First-principles data

We ran PBE0 on Sc₃GaO₆ [R3, #146] and found that its theoretical direct band gap is 6.740 eV. When Heusler LiAg₂In is calculated with PBEsol, the elastic modulus C44 is 45.31 GPa, the isotropically averaged Drude plasma energy is 8.224 eV, the mean ρ_0 × λ over crystal directions is 9.412 10⁻¹⁶ Ω m² and the Voigt-Reuss-Hill Poisson ratio ν_VRH is 0.375. When Fe₂CoPt₂ [I4mm, #107] is calculated with WC (remark: doubtful: it includes the strain energy of another functional's geometry), the ΔE_f is -0.07 eV atom⁻¹. When PdNi [R-3m, #166] (under biaxial strain of +1.5% in the (0001) plane) is calculated with PBE, the ε_zz (z normal to the (0001) plane) is -1.069 %.